Calculated properties

wurtzite GaN in P6_3mc, No. 186, Cd-Fe pair (CdGa–FeGa), charge 0, spin 2, about C1 symmetry, nucleus: Ga with 4 N at 1.93 to 1.99 Å, 3.17 Å from the atom with the most spin | DD-PBE0 on HSE06 geometries (remark: the isotropic part lacks core polarization) | isotropic ⁶⁹Ga hyperfine coupling a 11.8 MHz | axial ⁶⁹Ga hyperfine coupling b (A∥ = a + 2b) 0.44 MHz